Co3Fe in P63/mmc by PBEsol+DMFT -> largest long-lived d-shell local moment in the paramagnetic state 1.800 Bohr magnetons, highest instantaneous on-site magnetic moment of the d electrons 2.396 Bohr magnetons, quasiparticle mass enhancement 1/Z 2.675
ScBaTe2F in P4/mmm by WC -> compression modulus 56 GPa
Ge2Bi2S5 in P-3m1 by HSE06 -> calculated bandgap energy 1.05 eV
TiMoZrHfO8 in P222 by r2SCAN+SOC -> magnetization M 0.17 μ_B/atom
HfPo in Fm-3m by r2SCAN -> electronic DOS in a window of about ±0.2 eV centered on the Fermi energy 1.040 states/eV per atom, E − E(NiAs-type) 451.3 meV per atom
PtS2Cl6 in P-1 by r2SCAN+rVV10 (remark: doubtful) -> electron effective mass m* 0.82 m0
Cu2BaS2 in I4/mmm, +1.8% shear deformation between [001] and [100] by LDA -> calculated direct band gap 0.346 eV [observed: unstrained Cu2BaS2 (α, Pnma): band gap = 2.3 eV]
Al2InN2As in P3m1, at the lattice parameters of InAl2N2P by r2SCAN -> electronic DOS in a window of about ±0.2 eV centered on the Fermi energy 0.086 states/eV per atom
SbGaCl6 in C2 by PET-MAD-S 1.6+D3(BJ) (machine-learned potential) (remark: without LO-TO splitting) -> highest phonon wavenumber at q = 0 (without LO–TO splitting) 276 1/cm
body-centered cubic Ga in Im-3m by HSE03 (remark: doubtful: it includes the strain energy of another functional's geometry) -> relative energy vs. the Pa-3 polymorph -17.63 meV per atom
Ca2PH in P4/nmm by PBEsol -> calculated bandgap energy 0.82 eV
Ni7AlGe2 in I4/mmm, on the lattice of Pt7AlGe2 by r2SCAN -> average nearest-neighbor distance ⟨dNN⟩ 2.589 Å, mean first-shell distance at the Ni site 2.758 Å
Fe5Pb in Cmmm by LDA (remark: doubtful: it includes the strain energy of another functional's geometry) -> E_f 0.45 eV atom⁻¹
C3H7NO2Se in P212121 by MACE-MPA-0+D3(BJ) (machine-learned potential) -> frequency of the lowest Γ-point optical mode (negative values denote imaginary frequencies) 42.03 1/cm
BiCsSSe in R3m by LDA -> calculated bandgap energy 1.10 eV
super-tetragonal FeBiO3, uniaxial [100] strain of -1.5% by r2SCAN+rVV10 -> maximum local spin moment 3.933 Bohr magnetons, strain-induced change in total energy 1.451 meV per atom, uniaxial stress σ (positive in tension) -2.302 GPa [observed: unstrained FeBiO3 (R3c): ordered moment = 3.8 μB (for Fe, approximate)]
TaAg2LiSe4 in I-4, uniaxial [100] strain of -4.5% by GLLB-SC (remark: doubtful) -> electron effective mass m* 0.68 m0
Mg2Ge in Pnma, -1.6% isotropic strain within the (001) plane by LDA -> cell volume per atom 19.1 Å³ per atom
Pt5Co3 in Cmmm, in the ferromagnetic phase by r2SCAN (remark: doubtful: the run may have ended in a false, metastable or unconverged electronic or spin state) -> electronic DOS in a window of about ±0.4 eV centered on the Fermi energy 0.863 states/eV per atom, spin polarization near the Fermi level -50.80 %
BiTiPb2Se6 in R-3 by PBEsol -> cell volume per atom 27.6 Å³ per atom
Bi2O2ClBr, two-dimensional (2D) nanosheet, under an in-plane biaxial strain of -1% by HSE06 -> calculated direct band gap 4.220 eV
Cu4Se3 in I41/amd by PBEsol+DMFT -> largest long-lived d-shell local moment in the paramagnetic state 0.017 Bohr magnetons, highest instantaneous on-site magnetic moment of the d electrons 0.320 Bohr magnetons, quasiparticle mass enhancement 1/Z 1.002
UPt4Sn in F-43m by optB88-vdW -> magnetization M 0.36 μ_B/atom
MoWS4 in P-6m2 by rev-vdW-DF2 -> E_f -1.00 eV atom⁻¹